Task: estimate the SevenNet-l3i5 (machine-learned potential) result for the (0001) face of Rh<sub>3</sub>Al (P6<sub>3</sub>/mmc, No. 194) (thickness t = 8.6 Å).
Answer: surface energy per unit area 1.7 J/m²

Q: What does PBEsol give for the (11-20) surface of alpha-GeTe (R3m) (8.4 Å film) (remark: doubtful: it includes the strain energy of another functional's geometry)?
A: The surface energy per unit area is 0.3 J/m².

Task: estimate the PBEsol result for the (100) face of SrCdSbF (P4/nmm, No. 129) (thickness t = 4.4 Å).
Answer: surface energy per unit area 0.5 J/m²

As measured, TiO2 (rutile, P42/mnm) has a mean surface energy of 2.2 J/m² (calorimetry).
Task: estimate the PET-MAD-S 1.6 (machine-learned potential) result for the (001) surface of TiO2 (Pnma) (4.5 Å film).
Answer: surface energy per unit area 0.8 J/m²

Task: estimate the PBE result for the (010) face of Ga<sub>4</sub>PAs<sub>2</sub>Sb (Cm, No. 8) (thickness t = 6.2 Å).
Answer: surface energy per unit area 0.5 J/m²

Task: estimate the r2SCAN result for the (11-20) face of B<sub>2</sub>NP (P3m1, No. 156) (thickness t = 7.2 Å) (remark: doubtful: it includes the strain energy of another functional's geometry).
Answer: surface energy per unit area 0.0 J/m²

Task: estimate the PBE result for the (11-20) face of ordered Ta<sub>0.5</sub>Nb<sub>0.5</sub>C (P-6m2, No. 187) (thickness t = 4.5 Å) (remark: doubtful: it includes the strain energy of another functional's geometry).
Answer: surface energy per unit area 2.6 J/m²

Task: estimate the PET-OMat-S (machine-learned potential) result for the (11-20) face of Nb<sub>4</sub>C<sub>3</sub> (R-3m, No. 166) (thickness t = 7.8 Å).
Answer: surface energy per unit area 2.8 J/m²

Task: estimate the PBE result for the (100) face of CoNiSi<sub>4</sub> (C2/m, No. 12) (thickness t = 18.6 Å).
Answer: surface energy per unit area 1.3 J/m²

Q: What does PBEsol give for the (110) surface of zinc-blende GaN (F-43m) (6.4 Å film)?
A: The surface energy per unit area is 1.9 J/m².

Task: estimate the PET-OMat-S (machine-learned potential) result for the (11-20) surface of IrPd (R-3m) (5.4 Å film).
Answer: surface energy per unit area 2.0 J/m²

Q: What does SevenNet-0 (machine-learned potential) give for the (110) surface of TiSnSe4 (Imma) (7.8 Å film)?
A: The surface energy per unit area is 0.2 J/m².

Task: estimate the PBEsol result for the (11-20) face of CdHgSSe (P3m1, No. 156) (thickness t = 4.2 Å).
Answer: surface energy per unit area 0.2 J/m²

Task: estimate the PBEsol result for the (0001) face of ilmenite-type magnesium metagermanate (R-3, No. 148) (thickness t = 4.6 Å).
Answer: surface energy per unit area 1.1 J/m²

Task: estimate the r2SCAN result for the (100) surface of CaMnSn (P4/nmm) (8.9 Å film) (remark: not the ground state; doubtful: it includes the strain energy of another functional's geometry).
Answer: surface energy per unit area 1.0 J/m²

Task: estimate the MACE-MPA-0 (machine-learned potential) result for the (11-20) face of CuInO<sub>2</sub> (copper indium oxide) (P3m1, No. 156) (thickness t = 7.0 Å).
Answer: surface energy per unit area 0.5 J/m²